calcium–copper neutral-atom pair in isolation, zero of energy at infinitely separated atoms, lowest electronic state obtained by scalar-relativistic MP2 (remark: not checked against measurements) → interaction potential at an internuclear distance of 2 Å 0.231 eV, interaction potential at an internuclear distance of 2.2 Å -0.649 eV
the gas-phase dissociative ionization e⁻ + P(vinyl) → P⁺ + C2H3 + 2 e⁻ by CCSD(T)//ωB97X-D3(BJ) (remark: not checked against measurements) → thermochemical reaction threshold ΔE(0 K) 14.02 eV
the gas-phase ion-pair formation e⁻ + SnMe3(vinyl) → SnMe3⁺ + C2H3⁻ + e⁻ by ωB97M-V//ωB97X-D3(BJ) (remark: not checked against measurements) → thermochemical reaction threshold ΔE(0 K) 8.92 eV
reaction [Ge(OH)6]²⁻ + C6H6O2 ⇌ [Ge(C6H4O2)(OH)4]²⁻ + 2 H2O in aqueous solution, ligand, in any protonation state: catecholate by r²SCAN-D4/SMD//B3LYP-D4 with 12 explicit outer waters (remark: not checked against measurements, and ωB97M-V/SMD's mean absolute error on binding constants is 1.8 log units) → decimal logarithm of the equilibrium constant K at 25 °C 10.1
gas-phase reaction Si(OMe)3(OSiMe3) → Si(OMe)3 + OSiMe3 by ωB97M-V//PBE0-D3(BJ) (remark: not checked against measurements) → BDE at 298 K 605.3 kJ mol⁻¹, reaction Gibbs energy, Δ_rG, at T = 298 K and p = 1 bar 547 kJ mol⁻¹, reaction Gibbs energy, Δ_rG, at T = 500 K and p = 1 bar 506 kJ mol⁻¹, reaction Gibbs energy, Δ_rG, at T = 700 K and p = 1 bar 464 kJ mol⁻¹
hydroxylated α-Al2O3(0001), with 15.3 bridging OH per nm², C atom (in C10H14IrO4; bonded to 3 H and C; one of 4 alike) of the adsorbed product of the step O-H* + Ir(acac)3 → O-Ir(acac)2* + Hacac, coverage 0.73 per nm² by r²SCAN ΔSCF on r²SCAN+rVV10 geometries (remark: not checked against measurements; the product may have lower forms) → core-level C 1s binding-energy shift (relative to C bonded to 3 H and C in gaseous Ir(acac)3) -1.03 eV, initial-state part of the C 1s shift (relative to C bonded to 3 H and C in gaseous Ir(acac)3) -0.36 eV, final-state (screening) part of the C 1s shift (relative to C bonded to 3 H and C in gaseous Ir(acac)3) -0.67 eV
Mo2N(001) slab (β phase, Mo/N termination) with MoO2(HCl)(NH2)Cl adsorbed by rev-vdW-DF2 (remark: some starts fell apart, so it may be short-lived) → sum of net atomic Bader charges over the adsorbate -1.45 e, ΔΦ_ads at an area of 1.08 nm² per adsorbate 0.20 eV, ω_max of the adsorbate (harmonic) 3449 cm-1
(132) nickel disilicide surface, unreconstructed fluorite lattice, miscut from (111), terraces capped by a whole Si-Ni-Si triple layer, second most favourable edge in PBEsol with chemical potentials halfway between their limits, 5-coordinate Si as the most undercoordinated atom, 1 additional Si atom per repeat compared with the bulk and terraces by LDA on rescaled PBEsol geometries (remark: not checked against measurements) → surface energy per unit area (chemical potentials midway between the pure elements' limits) 1.57 J m-2
gaseous InBr3, name: indium tribromide by ωB97M-V without VV10//ωB97X-D3(BJ) (remark: not checked against measurements) → orientationally averaged static electronic polarizability 15.2 Å3
a free-standing (101) film of 8 cation layers cut from polar orthorhombic (Pca21) HfO2, polar axis c, with 1 HF taken up on each face per 36 Å² cell by r²SCAN+rVV10 (remark: not checked against measurements; sensitive to the arrangement of H) → difference in vacuum energy level, positively poled face minus negatively poled face -2.61 eV, IP − IP_bare (each from the bulk valence band edge and averaged over both faces) 1.13 eV
polar orthorhombic (Pca21) ZrO2, (101) film at +2% biaxial strain by LDA (remark: not checked against measurements) → lattice parameter a 5.219 Å, b-axis lattice constant 5.117 Å, cell parameter c 5.041 Å
Ti(OMe)4 adsorbed on TiN(111), with a full layer of NH in the places of the next N, molecularly adsorbed at 1.08 per nm² by r²SCAN+rVV10 (remark: an idealized termination) → surface deformation energy 0.02 eV, adsorbate contribution to the deformation energy 0.02 eV, interaction energy (E_int) of the distorted fragments, adsorbate and surface -0.72 eV, nonlocal dispersion component of E_ads -0.48 eV
CH3NC(CH2)NCH2(a) → CH3NC(CH2)NCH(a) + H(a) on the Ru(10-11) facet by rev-vdW-DF2 (remark: not checked against measurements) → ΔE_rxn (species adsorbed separately) -0.29 eV
amorphous Si3N4 with surface densities of 4.3 NH2 and 4.3 NH per nm², reaction CoCp(CO)2 → CoC7H5O2* (in which the surface's Si-N bond parts; CoCp(CO)2 = dicarbonyl(cyclopentadienyl)cobalt), 10 Pa gas pressure, 1.16 nm² cell by transition-state theory on ωB97M-V//r²SCAN+rVV10 (remark: r2SCAN+rVV10 missed its lab check on sticking probabilities; its edge-sharing tetrahedra may be unusually reactive; one patch of a glass that a learned potential made; the slab has a lower form; with estimated vibrations) → log10(k/s⁻¹) from the adsorbed state at 250 °C -5.9
substitutional Mo atom in the top layer of Al(111) by RPBE on rescaled rev-vdW-DF2 geometries (remark: the same calculation in rev-vdW-DF2 missed its lab check on pure metals) → substitutional formation energy E_form (Mo supplied by solid molybdenum, Al removed to solid aluminum) -0.17 eV, E_seg (vs. equivalent site 4.7 Å deep, negative when this site is preferred) 0.71 eV
rock salt GaN with Sc on 50% of the cation sites, stress-free, one quasi-random Ga24Sc24N48 cell by r²SCAN+rVV10 → average Bader charge of Ga 1.68 e, average Bader charge of Sc 1.91 e, average Bader charge of N -1.79 e
nickel monosilicide (space group Pnma), ruthenium dopant on a nickel site (Ru_Ni) by RPBE (remark: not checked against measurements) → relative formation energy of Ru (most stable site = 0) under extreme Ni-rich conditions, at which a native defect forms at no energy cost 0.00 eV, relative formation energy of Ru (most stable site = 0) under extreme Si-rich conditions, at which a native defect forms at no energy cost 0.00 eV, formation energy relative to the most stable Ru site, at the midpoint of the chemical potential range 0.00 eV
Sc-doped wurtzite GaN with Sc on 33.3% of cation sites, (0001) growth plane, +2% biaxial strain, disorder represented by a single quasi-random Ga32Sc16N48 supercell by r²SCAN (remark: not checked against measurements) → lattice parameter a 3.371 Å, cell parameter c 5.095 Å
monolayer GaS on a polar monolayer of α-In2Se3, 2×2 on √3×√3 cells, rotated by 30°, the polar layer strained to fit, the polar layer's dipole towards GaS, which lies on its fourfold side by rev-vdW-DF2 with spin-orbit coupling (remark: not checked against measurements) → computed VBM–CBM gap 0.67 eV
reaction Rh(cod)(Cp)* → Rh(cyclo[CCHCHCHCH])(cod)* + H* on Rh(111) precovered with 5.1 H per nm², 1.57 nm² cell, cod: 1,5-cyclooctadiene by RPBE//rev-vdW-DF2 (remark: the barrier may be too high, as the path starts above the reactants' lowest state; the reactant is unbound in this method, so this means little) → activation barrier relative to the adsorbed reactant 0.61 eV
Si–O bond hydrolysis of the low-k SiCOH model cluster Si(CH3)(OH)2-OSi(OH)3 in liquid water, associative pathway in pure water, 3 extra explicit H2O by r²SCAN-D4/SMD//B3LYP-D4 (remark: this method missed its lab check; the change with temperature is unreliable) → log₁₀(k_TST/s⁻¹) per bond (pure H₂O, 80 °C) -2.0, log₁₀(k_TST/s⁻¹) per bond (pure H₂O, 160 °C) -1.2
silicon at the Σ3 (112)[1-10] symmetric tilt grain boundary in fcc iridium, one segregated atom for every 0.72 nm² of boundary by PBEsol (remark: the same calculation in r2SCAN missed its lab check) → segregation energy at the most stable site, relative to a substitutional site in bulk Ir (negative = favorable segregation) -0.51 eV
diamond-cubic germanium, divacancy (V_Ge–V_Ge), at the measured lattice, charge -1, spin 1/2, about Cs symmetry, nucleus: Ge with 4 Ge at 2.45 to 2.54 Å, 3.97 Å from the atom with the most spin, mean of 2 alike by HSE06 (remark: this charge is never the stable one; may be spin-contaminated; the isotropic part lacks core polarization) → smallest-magnitude principal value of the ⁷³Ge hyperfine tensor -7.77 MHz, intermediate-magnitude principal value of the ⁷³Ge hyperfine tensor -7.88 MHz, ⁷³Ge principal hyperfine coupling constant (largest in magnitude) -11.4 MHz
Cu (space group Fm-3m), Si-O pair (Si on Cu's site and interstitial O), 108-site supercell, 4.02 Å apart, sharing 1 host neighbour, O beside 6 Cu by PBEsol on rescaled r²SCAN geometries (remark: not checked against measurements) → E_b (positive if bound) 0.012 eV
freestanding (011)-oriented Hf0.5Zr0.5O2 thin film 8 cation layers thick, cut from the ferroelectric orthorhombic Pca2_1 phase, c-axis polarization, alternating hafnium and zirconium planes, uptake of 2 OH⁻ per 37 Å² on the positive face and as many H⁺ on the negative face by HSE06 on r²SCAN+rVV10 geometries (remark: not checked against measurements) → E(parent bulk) − E(monoclinic P21/c bulk) 66.5 meV per cation
gas-phase dissociative electron attachment e⁻ + Nb(O)Me2 → NbMe2 + O⁻ by PBE0-D3(BJ)//ωB97X-D3(BJ) (remark: not checked against measurements) → thermochemical reaction threshold ΔE(0 K) 6.17 eV
organosilica glass (SiCOH) with equimolar CH3 and Si (model composition Si22C22O33H66), reaction Si-CH3 + H2O → Si-OH + CH4 of one molecule with one Si-CH3 bond, final state, single site selected for low E_TS, initially d(Si–C) = 1.84 Å, attacked Si bonded to 3 O + 1 C, leaving C to 3 H + 1 Si at θ = 111°, 111°, 112° from this bond by r²SCAN+rVV10 (remark: the glass is a bond-switching model) → net Bader charge of the silicon atom under attack 3.25 e, net atomic charge of the molecule's O from Bader analysis -1.48 e
gaseous ZnH(OiPr), name: hydrido(isopropoxo)zinc by binary-encounter-Bethe (BEB) theory on Hartree-Fock orbitals with an ωB97M-V threshold (remark: not checked against measurements) → total electron ionization cross section at 10 eV 0.121 Å², total electron ionization cross section at 12 eV 0.574 Å², total electron ionization cross section at 15 eV 1.66 Å², total electron ionization cross section at 20 eV 4.29 Å², total electron ionization cross section at 30 eV 8.27 Å², total electron ionization cross section at 50 eV 11.8 Å²
P in place of one Al atom 2.2 Å below the Al/Rh-terminated RhAl(110) surface by BEEF-vdW on rescaled rev-vdW-DF2 geometries (remark: the same calculation in rev-vdW-DF2 missed its lab check on pure metals) → ΔE_sub (P from PH3(g) − 3/2 H2(g), Al to Al(s)) 1.46 eV, E_seg (vs. equivalent site 4.3 Å deep, negative when this site is preferred) -0.53 eV
RuAl(110) (clean surface), surface Al atom (bonded to 6 Ru and 4 Al, and to I and Ti of the adsorbate; 0.1 Å below the adsorbate-free surface's top heavy atom; one of 2 alike) beside reacted TiI4 (split into I3Ti (on Al and Ru) and I (on Al and Ru)), coverage = 1.00/nm2 by r²SCAN+rVV10 (remark: other products may be lower) → d_min(Al–Ru) 2.47 Å, longest Al-Ru bond distance 2.59 Å, shortest Al–Al bond length 2.85 Å, d_max(Al–Al) 2.97 Å, d(Al–I_ads) 2.80 Å, d(Al–Ti_ads) 2.81 Å
OH-terminated amorphous SiO2 (4.1 OH nm⁻²), reaction O-[C6H15Si]* + MoCl5 → O-MoCl4* + [C6H15Si]Cl at a full inhibitor layer of butyl(dimethylamino)dimethylsilane (bound by SiMe2(nBu)(NMe2) + H* → SiC6H15* + C2H7N; 2.1 per nm²), 1.45 nm² periodic slab model by rev-vdW-DF2//r²SCAN+rVV10 (remark: not checked against measurements; one patch of a glass that a learned potential made; the separated products may be too high; the slab has a lower form) → overall reaction energy, separated reactants to separated products 0.40 eV
Si–N bond-breaking reaction of Si(OH)3-NH2 (a cluster representing silicon nitride) with HF and HCl in water, 3 additional explicit water molecules, 1 M preassociated etchant, associative pathway by ωB97M-V/C-PCM//B3LYP-D4 (remark: this method missed its lab check; the change with temperature is unreliable; ωB97M-V's Si-N barriers are far below those from measured etch rates) → log10 of the pseudo-first-order Eyring rate constant per bond in s⁻¹ at 80 °C and 1 mol/L preassociated etchant 10.0